Calculated properties

Crystal; Space group; System; Theory; Remark; Largest on-site spin moment [Bohr magnetons]
wolframite-type scandium tantalate; -; O-site H (H_{O}) (next to 2 Sc and 1 Ta), 1 in 16; CAM-B3LYP; doubtful: differences from other cells or methods may come from unequal k-meshes, smearings or other settings; 0.423
CoTiRhSe4; No. 8; (010) face, 8.7 Å film; HSE; -; 2.349
Mn2GeO4; Pbam; (010) surface, 13.9 Å film; GGA-PBEsol; "not the ground state; doubtful: the result may have an error that comes from the set-up or the analysis"; 4.193
Ba2SrAl2As4; No. 2; neutral missing Al atom (V_{Al}), 36-atom cell; DD-r2SCANH; -; 0.100
Ba3MnGe2O8; No. 164; -; GGA-PBEsol; -; 4.080
orthorhombic perovskite scandium chromite; -; (001) face, 10.0 Å film; HSE; not the ground state; 2.563
CoCu3Al; No. 107; (110) face, 7.5 Å film; HISS; doubtful: the result may owe much to the strain of another method's geometry; 2.377
InGaAl4P6; No. 156; neutral missing P atom (V_{P}) (site 6 of 6), 36-atom cell; r²SCAN; -; 0.101
Ca2CuF8; C2/m; (100) surface, 4.4 Å film; HSE; -; 0.617
RbLiRuF6; No. 149; (11-20) face, 10.6 Å film; HSEsol; doubtful; 3.056
CmO2; No. 225; -; HSE; -; 6.031
SrMn2F6; No. 162; (10-11) face, 3.5 Å film; r2SCAN+rVV10; doubtful: the result may have an error that comes from the set-up or the analysis; 4.311
3R β-CuCNS; -; Cu-site Te (Te_{Cu}), 1 in 8; TM; doubtful: differences from other cells or methods may come from unequal k-meshes, smearings or other settings; 0.400
BaAuNiF6; No. 5; -; B3LYP; -; 1.768
SrCoAsO6; No. 149; (11-20) face, 9.7 Å film; HSE; -; 1.444
RbMnCl2Br; I4/mcm; -; TASK; -; 4.606